DFT results

Within Stillinger-Weber (force field), ordered Cd0.4Zn0.6Se0.8Te0.2 [Imm2] (+1.5% biaxial strain parallel to (001)) is found to have an E_strain of 3.363 meV/atom and an average in-plane stress (σxx + σyy)/2 (tensile > 0) of 1.374 GPa.
SiGe [P-6m2] (+0.8% biaxial strain in the (0001) plane) was studied in r2SCAN meta-GGA, where its E_strain equals 1.817 meV/atom and its average in-plane stress (σxx + σyy)/2 (tensile > 0) equals 1.682 GPa.
Within GFN1-xTB (tight binding), In3GaN3As [Pm] (-3.6% strain along [100], no Poisson relaxation) is found to have an E_strain of 10.33 meV/atom and a uniaxial stress (tension positive) of -5.323 GPa.
Within DFT-LDA, ordered Mg0.5Cd0.25Zn0.25O [P3m1] (shear strain of +6.75% between the [1-100] and [0001] directions) is found to have an E_strain of 5.886 meV/atom and a stress in shear of 2.206 GPa.
PdAu3 [C2/m] ((100) plane strained biaxially by +2.4%, remaining dimensions unchanged) was studied in GGA-PBE (remark: doubtful), where its E_strain equals 17.05 meV/atom.
A15 V3Ge [Pm-3n] (uniaxially strained by +3% along [111]) was studied in PET-OMAD-S (machine-learned potential), where its E_strain equals 6.182 meV/atom and its uniaxial stress (tension positive) equals 5.154 GPa.
Within GGA-PBE, high-temperature clinoenstatite (magnesium metasilicate) [C2/c] (uniaxially strained by +0.5% along [100]) is found to have an E_strain of 0.084 meV/atom and a uniaxial stress (tension positive) of 0.650 GPa.
Within SevenNet-0 (machine-learned potential), CaCdCo4O8 [F-43m] (+1% biaxial strain parallel to (001)) is found to have an E_strain of 0.234 meV/atom and an average in-plane stress (σxx + σyy)/2 (tensile > 0) of 0.272 GPa.
Within PET-OMat-S (machine-learned potential), ordered TaW0.5Mo1.5C3 [Cm] (uniaxially strained by +4.5% along [001]) is found to have an E_strain of 19.63 meV/atom and a uniaxial stress (tension positive) of 12.30 GPa.
Within PET-OMAD-S (machine-learned potential), In2AlGaO6 [Cm] (+1.6% biaxial strain in the (001) plane, other dimensions held) is found to have an E_strain of 4.003 meV/atom and an average in-plane stress (σxx + σyy)/2 (tensile > 0) of 3.405 GPa.
Within SevenNet-0 (machine-learned potential), ordered Cd0.5Zn0.5Ga2O4 [C2/m] ((001) plane strained biaxially by +1%, remaining dimensions unchanged) is found to have an E_strain of 2.759 meV/atom and an average in-plane stress (σxx + σyy)/2 (tensile > 0) of 3.821 GPa.
MgPb [Pmma] (-1% uniaxial strain along [010]) was studied in GGA-PBE (remark: doubtful), where its E_strain equals 0.248 meV/atom.
Within SevenNet-0 (machine-learned potential), GaAlO3 [Cm] (shear strain of +1.2% between the [001] and [010] directions) is found to have an E_strain of 0.210 meV/atom and a stress in shear of 0.546 GPa.
Within GGA-PBEsol, AlInGa4As6 [Cm] (+2.4% biaxial strain in the (001) plane) is found to have an E_strain of 12.07 meV/atom and an average in-plane stress (σxx + σyy)/2 (tensile > 0) of 3.268 GPa.
Within DFT-LDA, tantala [C2/m] (-1.5% biaxial strain parallel to (001)) is found to have an E_strain of 8.538 meV/atom and an average in-plane stress (σxx + σyy)/2 (tensile > 0) of -6.542 GPa.
RbCu4S3 [P4/mmm] (shear strain of +1.8% between the [110] and [001] directions) was studied in PET-OMat-S (machine-learned potential), where its E_strain equals 0.369 meV/atom and its stress in shear equals 0.354 GPa.